DFT results

compound & space group & case & functional & result \\
\hline
orthorhombic LaOSe & Cmce, orthorhombic & at T = 600 K & r²SCAN & median vg (heat carriers, lowest-κ direction) 1.9 km/s; median relaxation time of heat-carrying phonons along the lowest-κ direction 5.7 ps \\
trigonal scandium carbide Sc2C & P-3m1, trigonal & at T = 300 K & r²SCAN & median group velocity of heat-carrying phonons along the direction of highest thermal conductivity 3.5 km/s; median τph (heat carriers, highest-κ direction) 12 ps \\
Sn4SeS5 & C2/m & at 300 K & r2SCAN+rVV10 & median group velocity of heat-carrying phonons along the direction of highest thermal conductivity 1.6 km/s; median τph (heat carriers, highest-κ direction) 5.2 ps \\
γ-MnO(OH) & P21/c & at 300 K & r2SCAN+U & median group velocity of heat-carrying phonons along the direction of highest thermal conductivity 3.9 km/s; median τph (heat carriers, highest-κ direction) 8.2 ps \\
hexagonal vanadium molybdenum selenide VMo3Se8 & P-6m2, hexagonal & at T = 300 K & r2SCAN+rVV10 & median group velocity of heat-carrying phonons along the direction of highest thermal conductivity 2.5 km/s; median τph (heat carriers, highest-κ direction) 26 ps \\
monoclinic NbTe2 & C2/m & at 600 K & r2SCAN+rVV10 & median vg (heat carriers, lowest-κ direction) 1.0 km/s; median relaxation time of heat-carrying phonons along the lowest-κ direction 22 ps \\
rhombohedral magnesium indium selenide MgIn2Se4 & R-3m, rhombohedral & at T = 300 K & r2SCAN+rVV10 & median group velocity of heat-carrying phonons along the direction of highest thermal conductivity 1.5 km/s; median τph (heat carriers, highest-κ direction) 23 ps \\
hexagonal iron platinum oxide FePt3O8 & P63mc, hexagonal & at T = 600 K & r²SCAN & median group velocity of heat-carrying phonons along the direction of highest thermal conductivity 2.4 km/s; median τph (heat carriers, highest-κ direction) 14 ps \\
rhombohedral BaNi2(AsO4)2 & R-3, rhombohedral & at T = 300 K & r2SCAN+U & median group velocity of heat-carrying phonons along the direction of highest thermal conductivity 2.1 km/s; median τph (heat carriers, highest-κ direction) 5.5 ps \\
orthorhombic yttrium indium sulfide Y3InS6 & Pnnm, orthorhombic & at T = 300 K & r²SCAN & median group velocity of heat-carrying phonons along the direction of highest thermal conductivity 1.8 km/s; median τph (heat carriers, highest-κ direction) 2.9 ps \\
1T-SnSe2 & - & at T = 600 K & r2SCAN+rVV10 & median group velocity of heat-carrying phonons along the direction of highest thermal conductivity 2.0 km/s; median τph (heat carriers, highest-κ direction) 4.9 ps \\
orthorhombic potassium zirconium oxide K2ZrO3 & Pnma, orthorhombic & at T = 300 K & r²SCAN & median group velocity of heat-carrying phonons along the direction of highest thermal conductivity 3.4 km/s; median τph (heat carriers, highest-κ direction) 0.68 ps \\
orthorhombic cobalt iron sulfide CoFeS2 & Aem2, orthorhombic & at T = 300 K & r2SCAN+rVV10 & median group velocity of heat-carrying phonons along the direction of highest thermal conductivity 2.2 km/s; median τph (heat carriers, highest-κ direction) 22 ps \\
tetragonal La2Zr2O5S2 & I4/mmm, tetragonal & at T = 600 K & r²SCAN & median vg (heat carriers, lowest-κ direction) 2.3 km/s; median relaxation time of heat-carrying phonons along the lowest-κ direction 21 ps \\
monoclinic ZnNbO3F & C2/m, monoclinic & at T = 300 K & r²SCAN & median vg (heat carriers, lowest-κ direction) 1.8 km/s; median relaxation time of heat-carrying phonons along the lowest-κ direction 7.4 ps \\
Ba2TaMoN5 & Cmc21 & at 300 K & r²SCAN & median vg (heat carriers, lowest-κ direction) 1.7 km/s; median relaxation time of heat-carrying phonons along the lowest-κ direction 17 ps \\